DFT results

Task: estimate the PBEsol result for a Se$_{\mathrm{Ge}}$ center in diamond-cubic germanium (zero net charge) (remark: rough, as its electronic state depends on the k-points; the host's gap nearly or wholly closes in this functional; the force constants are rough).
Answer: stretching force constant between selenium and each of its 4 nearest germanium atoms 2.7 eV/Å²